| Formula | Symmetry | System | Functional | Remark | Result |
|---|---|---|---|---|---|
| MgSr | No. 221 | - | revPBE | - | density of electronic states g(E) within roughly 0.2 eV on either side of the Fermi level 0.915 states/eV per atom; mean carrier speed at the Fermi energy 4.765 10⁵ m/s |
| CNTa2(11-20) surface | No. 156 | film thickness 8.1 Å | PBEsol | - | density of electronic states g(E) within roughly 0.2 eV on either side of the Fermi level 0.460 states/eV per atom |
| N2TaW(100) surface | No. 31 | film thickness 9.2 Å | PBE | - | density of electronic states g(E) within roughly 0.2 eV on either side of the Fermi level 0.399 states/eV per atom |
| AgCo3(100) surface | No. 139 | film thickness 3.7 Å | PW91 | - | density of electronic states g(E) within roughly 0.2 eV on either side of the Fermi level 1.092 states/eV per atom; spin polarization around the Fermi energy -67.09 %; highest spin magnetic moment among all atomic sites 1.838 Bohr magnetons |
| half-Heusler MgPtSb(110) surface | No. 216 | film thickness 9.0 Å | PBE | - | density of electronic states g(E) within roughly 0.2 eV on either side of the Fermi level 0.531 states/eV per atom |
| NiAl3 (nickel trialuminide) | No. 12 | (010) surface plane, film thickness 8.3 Å | PBEsol | - | density of electronic states g(E) within roughly 0.2 eV on either side of the Fermi level 0.408 states/eV per atom |
| Al6Co | No. 139 | - | PBEsol | - | density of electronic states g(E) within roughly 0.2 eV on either side of the Fermi level 0.430 states/eV per atom |
| HfO4W(101) surface | No. 123 | film thickness 11.6 Å | PBE | - | density of electronic states g(E) within roughly 0.2 eV on either side of the Fermi level 0.623 states/eV per atom |
| As (arsenic) | No. 64 | - | PBE+D3 | - | density of electronic states g(E) within roughly 0.2 eV on either side of the Fermi level 0.043 states/eV per atom |
| TiIrO4 | Cmmm | (100) surface, 9.5 Å film | LDA | - | density of electronic states g(E) within roughly 0.2 eV on either side of the Fermi level 0.609 states/eV per atom |
| Ge2IrPt(010) surface | No. 31 | film thickness 11.0 Å | LDA | - | density of electronic states g(E) within roughly 0.2 eV on either side of the Fermi level 0.505 states/eV per atom |
| Ge3IrLa | No. 107 | - | PBEsol | - | density of electronic states g(E) within roughly 0.2 eV on either side of the Fermi level 0.312 states/eV per atom |
| CoNi2Si6(100) surface | No. 71 | film thickness 5.7 Å | LDA | doubtful | density of electronic states g(E) within roughly 0.2 eV on either side of the Fermi level 0.501 states/eV per atom |
| PtSi2Ti | No. 31 | - | PBE | - | density of electronic states g(E) within roughly 0.2 eV on either side of the Fermi level 0.423 states/eV per atom |
| Ge5SiTa3(001) surface | No. 5 | film thickness 6.7 Å | PBEsol | - | density of electronic states g(E) within roughly 0.2 eV on either side of the Fermi level 0.697 states/eV per atom |
| AuPt(10-10) surface | No. 166 | film thickness 4.9 Å | PBEsol | - | density of electronic states g(E) within roughly 0.2 eV on either side of the Fermi level 1.008 states/eV per atom |